orthorhombic L-cysteine (C3H7NO2S) by rVV10 (remark: doubtful) => hole mass (harmonic mean over directions) 4.944 m_e
Ba2Pt4CuGe3 in P-4m2 by PET-MAD-S 1.6 (machine-learned potential) => shear modulus (Hill average) 29.42 GPa, Young's modulus (Hill average) 80.14 GPa, elastic constant C11 152.2 GPa, elastic constant C12 51.59 GPa, elastic constant C13 84.17 GPa, elastic constant C33 127.9 GPa
MnFe5Cd4 in P4/mmm, on the lattice of MnFe5Ga4 by OFR2 => density of states within about 0.2 eV of the Fermi level 0.646 states/eV per atom, spin polarisation near the Fermi level -31.73 %, largest spin moment on one atom 2.216 μB
C17H15NO4 in P1 by B3LYP => theoretical smallest direct gap 3.701 eV
CsLiLaRuO6 in F-43m by SCAN+rVV10 => volume 15 Å³/atom
Ba2UMgS6 in Fm-3m by DFT (PBEsol) => lowest optical phonon at the zone centre (negative if imaginary) -93.30 cm⁻¹
C10H24Cu2N4O8 in P-1, at 4 GPa by HSE12s (remark: not the ground state) => net magnetic moment 0.0 μB/atom
Nb2W5 in R-3m, under biaxial strain of -2% in the (11-20) plane by PBEsol+DMFT => largest lasting moment of a d shell in the paramagnet 0.000 μB, largest instantaneous moment of a d shell 1.700 μB, mass enhancement of the quasiparticles 1.022
In7P4As3 in R3m, R3m atomic arrangement with 29% mixed pairs by MS0 => hole mass (harmonic mean over directions) 0.093 m_e
SrRuO3 in P63mc by MACE-MPA-0 (machine-learned potential) (remark: without LO-TO splitting) => highest zone-center phonon frequency 634 cm-1
Cu2ZnSnO4 in P1 by SevenNet-0 (machine-learned potential) => volume 13 Å³/atom
LaAu2ScO4 in C2/m by SevenNet-l3i5 (machine-learned potential) => formation energy -2.2 eV/atom